Calculated properties

At the spin-polarised G₀W₀@r2SCAN level, CrSCl (space group Pmmn) (start: r²SCAN) shows a margin from the conduction edge up to the lowest empty d level by G0W0 from r2SCAN of 0.00 eV.
At the spin-polarised G₀W₀@r2SCAN level, calcite-type FeBO3 (space group R-3c) (start: r²SCAN) shows a margin from the conduction edge up to the lowest empty d level by G0W0 from r2SCAN of 0.00 eV.
At the spin-polarised G₀W₀@r2SCAN level, VF4 (vanadium fluoride) (space group P2_1/c) (start: r²SCAN) shows a margin from the conduction edge up to the lowest empty d level by G0W0 from r2SCAN of 0.00 eV.
At the spin-polarised G₀W₀@r2SCAN level, MgMn(CO3)2 (space group R-3) (start: r²SCAN) shows a margin from the conduction edge up to the lowest empty d level by G0W0 from r2SCAN of 0.00 eV.
At the spin-polarised G₀W₀@r2SCAN level, ilmenite-type MnGeO3 (space group R-3) shows a margin from the conduction edge up to the lowest empty d level by G0W0 from r2SCAN of 2.32 eV.
At the spin-polarised G₀W₀@r2SCAN level, gamma-MnO2 (space group C2/m) (start: r²SCAN) shows a margin from the conduction edge up to the lowest empty d level by G0W0 from r2SCAN of 0.00 eV.
According to spin-polarised G₀W₀@r2SCAN, ZnMn4O5 (zinc manganese oxide) (space group I-4) (start: r²SCAN) has a margin from the conduction edge up to the lowest empty d level by G0W0 from r2SCAN of 2.74 eV.
At the spin-polarised G₀W₀@r2SCAN level, ScCrV2O6 (scandium chromium vanadium oxide) (space group R3) (start: r²SCAN) shows a margin from the conduction edge up to the lowest empty d level by G0W0 from r2SCAN of 0.00 eV.
According to spin-polarised G₀W₀@r2SCAN, delafossite AgCrO2 (space group R-3m) (start: r²SCAN) has a margin from the conduction edge up to the lowest empty d level by G0W0 from r2SCAN of 0.00 eV.
At the spin-polarised G₀W₀@r2SCAN level, RbPdCrF6 (rubidium palladium chromium fluoride) (space group F-43m) (start: r²SCAN) shows a margin from the conduction edge up to the lowest empty d level by G0W0 from r2SCAN of 0.00 eV.
According to spin-polarised G₀W₀@r2SCAN, CsFeO2 (space group I-42d) (start: r²SCAN) has a margin from the conduction edge up to the lowest empty d level by G0W0 from r2SCAN of 0.00 eV.
According to spin-polarised G₀W₀@r2SCAN, CoCrF6 (space group P-1) (start: r²SCAN) has a margin from the conduction edge up to the lowest empty d level by G0W0 from r2SCAN of 0.00 eV.